Computed values

m-phase Hf0.5Zr0.5O2 (P21/c) containing gallium at 12.5% and tantalum at 12.5% of all cations, fully relaxed, single Hf12Zr12Ga4Ta4O64 SQS by LDA (remark: not checked against measurements) -> ΔE relative to the polar Pca2_1 phase -47.0 meV per formula unit
Si(111) capped by a monolayer of H, one on each topmost Si, etch step (*Si)GeI3 + H(g) → *Si• + GeHI3(g) (H• breaking the last Ge-Si back bond, from the Ge side), simulation cell with a 1.15 nm² cross-section parallel to the surface by rev-vdW-DF2//r2SCAN+rVV10 (remark: not checked against measurements) -> adsorption energy of the reactant in the initial state, negative when bound -0.09 eV, E_rxn, isolated reactants to isolated products -0.56 eV
near-interfacial V_O with a neighboring 2 O → 2 N substitution in the a-SiO2/a-InGaZnO4 stack (model 2), at a depth of 6.6 Å in amorphous InGaZnO4 from interface 1 by r2SCAN (remark: one site in one model; the glass itself may hold the carrier; the defect moves or rebonds away from this site; includes a wider rearrangement of the stack; an unsure charge correction; the same calculation in HSE06 missed its lab check) -> (+4/+3) charge transition level above the a-InGaZnO4 VBM 1.21 eV, (+4/+2) charge transition level above the a-InGaZnO4 VBM 1.16 eV
surface decomposition of SiBrCl* to SiBr* + Cl* on the Si termination of NbSi2(10-12) by optB88-vdW//rev-vdW-DF2 (remark: not checked against measurements) -> reaction energy relative to isolated adsorbed species, without coadsorbate interactions -0.84 eV
amorphous InGaZnO4 of low density (5.24 g/cm³), O atom (bonded to 2 In, 1 Ga and 1 Zn at 1.91 to 2.35 Å), defect-free, quenched sample 2 by LAK on r2SCAN geometries (remark: such values missed their lab check; a learned potential made the glass) -> ¹⁷O NMR quadrupolar coupling parameter C_Q 3.30 MHz
Ru/o-HfO2/Ru stack in short circuit ((111)-oriented Pca2_1 film, (0001)-oriented metal), 6 cation layers thick, hcp Ru strained to match the film, abrupt interfaces, single domain, polarization relative to cubic fluorite by RPBE on r2SCAN+rVV10 geometries (remark: the same calculation in HSE06 missed its lab check) -> electron barrier height for polarization directed away from the interface 1.96 eV, Φn (P pointing toward the interface) 2.14 eV, hole Schottky barrier height with polarization pointing away from the interface 2.59 eV, Schottky barrier for holes ΦBp (P toward the contact) 2.40 eV
Si-terminated Mo3Si(110) with an adlayer of CH3C, 1.35 nm² of surface per periodic cell by rev-vdW-DF2 -> eΦ at an adsorbate coverage of 5.9 per nm² 4.00 eV, average Bader charge per adsorbate at a coverage of 5.9 nm⁻² -1.24 e, eΦ at an adsorbate coverage of 7.4 per nm² 3.86 eV, average Bader charge per adsorbate at a coverage of 7.4 nm⁻² -1.24 e, eΦ at an adsorbate coverage of 8.9 per nm² 3.76 eV, average Bader charge per adsorbate at a coverage of 8.9 nm⁻² -1.21 e
pristine Mo(110), ordered monolayer of the phosphonic acid C4H11O3P (R-PO(OH)2 → RPO3* + H2, R = butyl), molecular coverage 4.09 nm⁻², 2 per periodic cell by optB88-vdW on rev-vdW-DF2 geometries (remark: not checked against measurements; noisy by about 0.05 eV) -> substrate workfunction (WF) before SAM deposition 4.85 eV